Simulation summary

Calculations on GaCl (Cmcm) with r²SCAN+rVV10 yield a heat of formation of -0.8 eV/atom. With r²SCAN+rVV10, we obtain for MnPtF6 (R-3) a heat of formation of -2.1 eV/atom. Calculations on BaMnF6 (R-3m) with DFT (PBE) yield a heat of formation of -3.0 eV/atom. With r2SCAN meta-GGA, we obtain for Na2Mn(SO4)F2 (P21/m) a heat of formation of -2.2 eV/atom. Calculations on HfRhIr (Pnma) with r2SCAN meta-GGA yield a heat of formation of -0.8 eV/atom. Calculations on Pt2In3 (P-3m1) with r2SCAN meta-GGA yield a heat of formation of -0.6 eV/atom. Calculations on LuInTe2 (P63/mmc) with r²SCAN+rVV10 yield a heat of formation of -1.0 eV/atom. Calculations on Cu5Rh3O8 (R-3m) with r2SCAN meta-GGA yield a heat of formation of -0.8 eV/atom. Calculations on Sr2CoReO6 (P21/c) with r2SCAN meta-GGA yield a heat of formation of -2.3 eV/atom. Calculations on serpentine Co3Si2O5(OH)4 (P31m) with r2SCAN meta-GGA yield a heat of formation of -1.7 eV/atom. With r²SCAN+rVV10, we obtain for SrP2O4F4 (C2/c) a heat of formation of -3.0 eV/atom. Calculations on Sr4ScSbS4 (I4/m) with vdW-DF3-opt2 yield a heat of formation of -1.9 eV/atom.